Formula & Case & Theory & Remark & log10(R_Mo(110)/R_Si$_{3}$N$_{4}$) for uptake at 150 °C & log10(R_Mo(110)/R_Si$_{3}$N$_{4}$) for uptake at 250 °C & log10(R_Mo(110)/R_Si$_{3}$N$_{4}$) for uptake at 350 °C \\
\hline
bare Mo(110) versus amorphous Si3N4 with 4.3 NH2 and 4.3 NH per nm² & initial uptake of Mo(CO)6 after the inhibitor butanal (100 Pa; a full layer wherever it stays), precursor at 10 Pa & transition-state theory on optB88-vdW//r2SCAN+rVV10 (no better than guessing on published processes) & r2SCAN+rVV10 missed its lab check on sticking probabilities; first steps on ideal surfaces, not a film's selectivity; one patch of a glass that a learned potential made; the slab has a lower form; this approach missed its lab check on selectivity; uptake on Mo(110) may be too low & -36.4 & -30.0 & -25.7 \\